Co2Ru in Fm-3m
functional: DFT (PBE)
magnetic moment: 0.76 Bohr magnetons per atom

AsGa5InP5 in P3m1, uniaxial [0001] strain of +1%
functional: DFT (PBE)
a-axis lattice constant: 3.967 angstrom
cell length c: 19.70 angstrom
mass density: 4.288 g/cm3
⟨dNN⟩: 2.414 angstrom
distance from gallium to the closest atom in its first coordination shell: 2.382 angstrom
longest Ga bond length in the first coordination shell: 2.496 angstrom

Ir5Rh in Pmm2
functional: DFT (r2SCAN)
density of states within about 0.4 eV of the Fermi energy: 1.216 states/eV per atom

cubic HfO2 in Fm-3m
functional: MS2
average electron effective mass: 0.82 m_0

Ti3SiO8 in P2/m, -3.6% biaxial strain in the (001) plane
functional: PET-OMat-S (machine-learned potential)
strain energy per atom: 28.73 meV atom⁻¹
average in-plane stress (tensile positive): -12.81 GPa

Bi3SbTe6 in R3m, -2.4% biaxial strain in the (0001) plane
functional: PBE+D3(BJ)
strain component in the direction normal to (0001): 2.621 %

nickel chromate (NiCrO4) in Cmcm, uniaxial [100] strain of +1%
functional: DFT (PBE)
magnetic moment: 0.33 Bohr magnetons per atom

Si4Ta3Zr in Pmm2
functional: MACE-MPA-0 (machine-learned potential)
remark: doubtful: it relaxed to a cell whose proportions differ from the given one's by over 8%
average volume per atom: 16.3 Å3/atom

GeSi3 in P3m1, +2% biaxial strain parallel to (10-10)
functional: DFT (PBEsol)
strain energy per atom: 10.36 meV atom⁻¹
average in-plane stress (tensile positive): 3.745 GPa

AlCuPd2 in P-6m2, under 4 GPa
functional: DFT (PBEsol)
average volume per atom: 13.5 Å3/atom

GaMoTa2 in Fm-3m
functional: DFT (r2SCAN)
average volume per atom: 16.5 Å3/atom

C2CuFe7 in P4/mmm, -1.5% biaxial strain parallel to (001)
functional: DFT (PBEsol)
magnetic moment: 1.33 Bohr magnetons per atom

PtS3SeSn in P3m1
functional: GW (G₀W₀@PBE)
computed lowest direct bandgap: 1.975 eV

W2Mo2Se3Te5 in Pm, +1.12% shear strain between [100] and [010]
functional: rev-vdW-DF2
density of states within about 0.4 eV of the Fermi energy: 0.304 states/eV per atom

CaGaPtZn in R3m
functional: DFT (PBE)
density of states within about 0.2 eV of the Fermi energy: 0.491 states/eV per atom
average Fermi velocity: 5.651 10⁵ m/s

wurtzite aluminum antimonide, -1.5% biaxial strain parallel to (10-10)
functional: DFT (PBE)
computed band gap: 0.86 eV
experimental value: unstrained AlSb (phase not stated): band gap = 1.6 eV (indirect, conduction minimum near X)